First-principles data

compound	system	functional	remark	result
O-vacancy defect near the interface between SiO2 and Si(001)	5.9 Å into the amorphous SiO2 from interface 1, total charge 0, reaction: Si-Si + a free H atom → Si• + H-Si, or a bridge of H	HSE06 hybrid DFT	one path at one site in one model; an end point may not be fully relaxed; may include a change elsewhere in the stack; the path dips below its start; not checked against measurements	reactant-state energy relative to the neutral site and a H atom in vacuum 0.06 eV
O vacancy near the SiO2 interface on the polar faces of 4H-SiC (model 4)	5.1 Å into the amorphous SiO2 from interface 1, the Si face, (0001), of 4H-SiC against SiO2, total charge 0, reaction: Si-Si + a free H atom → Si• + H-Si, or a bridge of H	LC-ωPBE	one path at one site in one model; not checked against measurements	reactant-state energy relative to the neutral site and a H atom in vacuum 0.08 eV; TS energy vs. the neutral site alone plus a free H atom 0.15 eV; FS energy w.r.t. neutral site + H atom at infinite separation -2.33 eV